First-principles data

When reconstructed bare β-Si3N4(0001) after substitution of Cl for N (2.0 N sites per nm², 3 Cl per site) (1.50 nm² surface cell) is calculated with r²SCAN+rVV10 (remark: a rebuilt layer, which a real surface needn't reach; from a provisional projection), the mean ICOHP of the intact back bonds to N before the modification (surface Si bonded to 1 Cl of the added atoms) is -7.50 eV and the mean ICOHP of the intact back bonds to N after the modification (surface Si bonded to 1 Cl of the added atoms) is -7.94 eV. When the reaction [C4H7O2]* + Hf(NMe2)4 → NMe2* + [C4H7O2]Hf(NMe2)3 (Hf(NMe2)4 = tetrakis(dimethylamido)hafnium) at a full inhibitor layer of butanoic acid (bound by nPrCOOH + OH* → C4H7O2* + H2O; 3.4 per nm²) on amorphous SiO2 with 4.1 OH per nm² (1.45 nm² cell) is calculated with rev-vdW-DF2//r²SCAN+rVV10 (remark: not checked against measurements; one patch of a glass that a learned potential made; the slab has a lower form), the reaction energy (from the separated reactants to the adsorbed products) is -1.55 eV. We ran RPBE//rev-vdW-DF2 on Br atom transfer from adsorbed AlBr2Cl to the Al-terminated Al3Ti(110) surface, leaving AlBrCl* and found that its activation barrier from the adsorbed reactant is 0.14 eV and its energy of the transition state relative to the gas-phase reactant is -1.12 eV. When the reaction [C11H19O2]* + Ru(tmm)(CO)3 → [C11H19O2]Ru(tmm)(CO)2* + CO (Ru(tmm)(CO)3 = tricarbonyl(trimethylenemethane)ruthenium) at a full inhibitor layer of 2,2,6,6-tetramethyl-3,5-heptanedione (enol) (bound by Hthd → C11H19O2* + ½ H2; 1.3 per nm²) on bare Cu(111) (1.48 nm² cell, gas at 10 Pa) is calculated with transition-state theory on optB88-vdW//r²SCAN+rVV10 (remark: not checked against measurements; from a constrained structure, not a true saddle; with estimated vibrations), the log10 of the net rate per site in s⁻¹, ignoring competing reactions (150 °C) is -16.8, the log10 of the net rate per site in s⁻¹, ignoring competing reactions (250 °C) is -13.7 and the log10 of the net rate per site in s⁻¹, ignoring competing reactions (350 °C) is -11.5.